{"formula": "AgBiIn4S8", "sg": "R3m", "case": "holes", "xc": "r2SCAN + SOC", "remark": "The undoped crystal's own electrons and holes change the coefficient by 10 μV/K or more up to 10¹⁸ per cm³ at 300 K, up to 10¹⁹ at 600 K and up to 10²⁰ at 900 K, and the second set's often at heavier doping and lower temperature too. Those values, of which some even have their sign reversed, hang on the gap, and on giving electrons and holes the same relaxation time. r2SCAN usually makes a gap too narrow. HSE06 gives these bands a gap of 0.66 eV", "peak thermoelectric power factor per relaxation time at room temperature [×10¹⁰ W/(m K² s)]": 19, "peak thermoelectric power factor per relaxation time at 600 K [×10¹⁰ W/(m K² s)]": 25, "peak thermoelectric power factor per relaxation time at 900 K [×10¹⁰ W/(m K² s)]": 25}
{"formula": "Ba2SnSbP", "sg": "P21/m", "case": "electrons", "xc": "HSE06 + SOC", "peak thermoelectric power factor per relaxation time at room temperature [×10¹⁰ W/(m K² s)]": 2.9, "peak thermoelectric power factor per relaxation time at 600 K [×10¹⁰ W/(m K² s)]": 12, "peak thermoelectric power factor per relaxation time at 900 K [×10¹⁰ W/(m K² s)]": 26}
{"formula": "BaB4O7", "sg": "Pnma", "case": "electrons", "xc": "HSE06 + SOC", "peak thermoelectric power factor per relaxation time at room temperature [×10¹⁰ W/(m K² s)]": 9.6, "peak thermoelectric power factor per relaxation time at 600 K [×10¹⁰ W/(m K² s)]": 19, "peak thermoelectric power factor per relaxation time at 900 K [×10¹⁰ W/(m K² s)]": 25}
{"formula": "orthorhombic Mg₂TiGeN₄", "sg": "Pmn2₁, no. 31", "case": "valence-band holes", "xc": "HSE06 + SOC", "peak thermoelectric power factor per relaxation time at room temperature [×10¹⁰ W/(m K² s)]": 12, "peak thermoelectric power factor per relaxation time at 600 K [×10¹⁰ W/(m K² s)]": 29, "peak thermoelectric power factor per relaxation time at 900 K [×10¹⁰ W/(m K² s)]": 36}